formula; symmetry; case; functional; remark; result
ferroelectric orthorhombic HfO2; -; substitutional Sr impurity at the Hf site, charge -1, spin 1/2, about C1 symmetry, nucleus: O with 1 O at 2.07 Å, 2 Hf at 2.08 Å and 1 Sr at 2.33 Å, with the most spin; DD-PBE0 on HSE06 geometries; "this charge is never the stable one; the electron may be partly the host's own"; "¹⁷O A_iso -51.2 MHz; A_dip(¹⁷O) (A∥ = A_iso + 2A_dip) -95.4 MHz; ¹⁷O NQCC -9.79 MHz; Voronoi spin population of the atom 0.587 electrons"
monoclinic ZrO2; #14; substitutional Y impurity at the Zr site, charge +1, spin 1, about C1 symmetry, nucleus: O with 2 Zr at 2.01 to 2.14 Å and 1 Y at 2.17 Å, 2.83 Å from the atom with the most spin; HSE06; a lower, rearranged state exists; "¹⁷O A_iso -3.54 MHz; A_dip(¹⁷O) (A∥ = A_iso + 2A_dip) -2.86 MHz; ¹⁷O NQCC -0.77 MHz; asymmetry parameter η 0.54; Voronoi spin population of the atom 0.036 electrons; local s-channel spin population (PAW-sphere projection) 0.001 electrons"
alpha-Al2O3; -; complex formed by a substitutional Hf impurity at the Al site and a substitutional Hf impurity at the Al site, charge +1, spin 1/2, about D3 symmetry, nucleus: O with 2 Al at 1.87 Å and 2 Hf at 2.15 Å, 2.15 Å from the atom with the most spin, mean of 3 alike; HSE06; -; "¹⁷O A_iso -10.3 MHz; A_dip(¹⁷O) (A∥ = A_iso + 2A_dip) -5.32 MHz; ¹⁷O NQCC -2.83 MHz; asymmetry parameter η 0.69; Voronoi spin population of the atom 0.055 electrons; local s-channel spin population (PAW-sphere projection) 0.001 electrons"
HfZrO4; #7; complex formed by a substitutional W impurity at the Hf site and a vacant O site, polar orthorhombic phase, Hf and Zr in alternate (001) planes, charge +1, spin 1/2, on the O site with 2 Hf and 2 Zr at a mean 2.19 Å, about C1 symmetry, nucleus: O with 1 W at 1.94 Å, 1 Hf at 2.19 Å and 1 Zr at 2.21 Å, 1.94 Å from the atom with the most spin; PBEsol on HSE06 geometries; -; "¹⁷O A_iso 1.68 MHz; A_dip(¹⁷O) (A∥ = A_iso + 2A_dip) -6.51 MHz; ¹⁷O NQCC 2.59 MHz; Voronoi spin population of the atom 0.053 electrons"